r2SCAN+rVV10 run on Tb (0001) (P63/mmc)/NbSi2 (0001) (P6222) finished: work of separation per unit area = 3.33 J/m2, minimum atom–atom distance between film and substrate = 2.68 angstrom, work function difference (Tb minus NbSi2) = -0.726 eV
r2SCAN+rVV10 run on CuZn (110)–Y2SiO5 (001) interface (remark: this method failed a lab check: a work of adhesion's change between two substrates) finished: interface separation energy = 1.30 J/m2, Wad (capped at 2γ_metal) = 1.30 J/m2, contact angle (CA) = 101 deg
r2SCAN+rVV10 run on Mo (110) (Im-3m)/TiRu (110) (Pm-3m) finished: work of separation per unit area = 6.12 J/m2, minimum atom–atom distance between film and substrate = 2.70 angstrom, work function difference (Mo minus TiRu) = 0.209 eV
r2SCAN+rVV10 run on PbS (111) (Fm-3m)/Al2O3 (0001) (R-3c) finished: work of separation per unit area = 1.04 J/m2, minimum atom–atom distance between film and substrate = 2.27 angstrom, interface dipole (ID) = 0.292 eV